First-principles data

ordered Sb2S1.5Se1.5 (Pmc21), two-dimensional crystal, 1-layer; r2SCAN+D3(BJ); electron effective mass m*: 0.23 m_e
Na2TeI6 (R-3); PBEsol+D3; electron effective mass m*: 1.43 m_e
GeSe (R-3m), sheet, 1 layer; LDA; electron effective mass m*: 0.29 m_e
ordered SnS1.6Se0.4 (C2/m), two-dimensional crystal, 1-layer; LDA (remark: doubtful); electron effective mass m*: 0.37 m_e
K2LiGaP2 (potassium lithium gallium phosphide) (Ibam); HSE06 (remark: doubtful); electron effective mass m*: 0.79 m_e
orthorhombic MgGeN2 (Pna21); r2SCAN; electron effective mass m*: 0.26 m_e
CaAgF3 (calcium silver fluoride) (R3c); HISS; electron effective mass m*: 0.59 m_e
H2InCl5 (P1); rev-vdW-DF2; electron effective mass m*: 0.76 m_e
ordered YOBr0.5I0.5 (P4mm), two-dimensional crystal, 1-layer; LDA; electron effective mass m*: 2.80 m_e
Sn4PtS3Se7 (Cm), two-dimensional crystal, layer count 2; r2SCAN+rVV10 (remark: doubtful); electron effective mass m*: 0.65 m_e
MgZn2V2O8 (magnesium zinc vanadium oxide) (C2/m); HISS (remark: doubtful); electron effective mass m*: 4.50 m_e
Hf4Se5S3 (Pm); optB88-vdW; electron effective mass m*: 0.41 m_e
Pb6S2SeTe3 (C2/m); PBEsol (remark: doubtful); electron effective mass m*: 0.12 m_e
ordered MoSSe0.5Te0.5 (Pm); LDA; electron effective mass m*: 0.66 m_e
Ag4TaVP2O12 (Cm); HLE16 (remark: doubtful); electron effective mass m*: 5.74 m_e
TaNbSnO6 (tantalum niobium tin oxide) (C2); r2SCAN (remark: doubtful); electron effective mass m*: 1.62 m_e
Tl2GeF6 (Fm-3m); HSE06; electron effective mass m*: 0.54 m_e
Cu2SnS2Se (Cmc21); HSE06; electron effective mass m*: 0.10 m_e
2H-WS2 (P63/mmc); r2SCAN+D3(BJ) (remark: doubtful); electron effective mass m*: 0.53 m_e
Hf3Pt2Se10 (hafnium platinum selenide) (C2/m), two-dimensional crystal, layer count 2; r2SCAN+D3(BJ); electron effective mass m*: 0.69 m_e
HfSn4S9Se (Cm), sheet, 2 layers; rVV10; electron effective mass m*: 0.72 m_e
Ge2Sn2Se3Te (Amm2); rVV10; electron effective mass m*: 0.26 m_e
K2SrZn2S4 (potassium strontium zinc sulfide) (C2/m); r2SCAN; electron effective mass m*: 0.31 m_e
Hf2FePtSb2 (hafnium iron platinum antimonide) (I-42d); r2SCAN (remark: doubtful); electron effective mass m*: 2.52 m_e